First-principles data

formula, case, theory, remark, result
Mo(CH2CHCH2)4 adsorbed on Mo(110) precovered with 9.1 NH per nm², 1.75 nm² cell, RPBE//rev-vdW-DF2, "the same calculation in rev-vdW-DF2 missed its lab check on clean surfaces; the layer rearranges into a higher form than its reference, and a lower one may exist; the layer has a lower arrangement that the search missed", adsorption energy (negative if bound) 1.26 eV; change in adsorption energy from the clean surface (positive if weaker) 1.52 eV
Ir(C2H4)2(acac) on Ir(111) with 5.0 C2H5 nm⁻² preadsorbed, "1.61 nm² cell, acac: acetylacetonate", rev-vdW-DF2, this method missed its lab check on clean surfaces, adsorption energy (negative if bound) -0.78 eV
Al(CH3)2Cl adsorbed on Al-terminated θ-CuAl2(001) precovered with 1.1 iPr-amd per nm², "1.83 nm² cell, iPr-amd: N,N'-diisopropylacetamidinate", optB88-vdW//rev-vdW-DF2, the same calculation in rev-vdW-DF2 missed its lab check on clean surfaces, adsorption energy (negative if bound) -1.49 eV
"1,3-C6H8 on PF3-precovered Rh(111) (3.0 nm⁻²)", "1.01 nm² cell, chd: 1,3-cyclohexadiene", rev-vdW-DF2, this method missed its lab check on clean surfaces, adsorption energy (negative if bound) -2.30 eV; change in adsorption energy from the clean surface (positive if weaker) 0.10 eV